Calculated properties

generalized stacking fault at half of the 1/6[11$\bar{2}$] displacement on (111) in a random fcc Ag$_{0.833}$Al$_{0.167}$ alloy, no segregation; RPBE on r2SCAN geometries (remark: not checked against measurements); generalized stacking fault energy 76.0 mJ/m²
(0001) generalized stacking fault at a displacement of ½ × 1/3[1$\bar{1}$00] in random hcp Ru$_{0.917}$Ti$_{0.083}$, no segregation; PBEsol on r2SCAN geometries (remark: not checked against measurements); generalized stacking fault energy 855 mJ/m²
generalized stacking fault at half of the 1/6[11$\bar{2}$] displacement on (111) in a random fcc Cu$_{0.667}$Zn$_{0.333}$ alloy, no segregation; PBEsol on r2SCAN geometries (remark: not checked against measurements); generalized stacking fault energy 132 mJ/m²
generalized stacking fault at half of the 1/6[11$\bar{2}$] displacement on (111) in a random fcc Cu$_{0.75}$Pt$_{0.25}$ alloy, no segregation; r²SCAN (remark: not checked against measurements); generalized stacking fault energy 184 mJ/m²
disordered bcc W$_{0.917}$Re$_{0.083}$ alloy slipped on (110) by half the Burgers vector 1/2[1$\bar{1}$1], no segregation; RPBE on r2SCAN geometries (remark: not checked against measurements); generalized stacking fault energy 1547 mJ/m²
the midpoint of the slip by 1/2[1-11] on (110) in a random bcc Mo0.667Re0.333 alloy, without segregation; RPBE on r2SCAN geometries (remark: not checked against measurements); generalized stacking fault energy 1013 mJ/m²
disordered bcc Mo$_{0.917}$Ti$_{0.083}$ alloy slipped on (110) by half the Burgers vector 1/2[1$\bar{1}$1], no segregation; PBEsol on r2SCAN geometries (remark: not checked against measurements); generalized stacking fault energy 1571 mJ/m²
generalized stacking fault at half of the 1/6[11$\bar{2}$] displacement on (111) in a random fcc Al$_{0.667}$Zn$_{0.333}$ alloy, no segregation; RPBE on r2SCAN geometries (remark: not checked against measurements); generalized stacking fault energy 133 mJ/m²
Ru in P63/mmc, midpoint of the slip by 1/3[1-100] on (0001), in a short supercell; RPBE on r2SCAN geometries (remark: not checked against measurements); generalized stacking fault energy 872 mJ/m²
disordered bcc W$_{0.25}$Ta$_{0.75}$ alloy slipped on (110) by half the Burgers vector 1/2[1$\bar{1}$1], no segregation; r²SCAN (remark: not checked against measurements); generalized stacking fault energy 1021 mJ/m²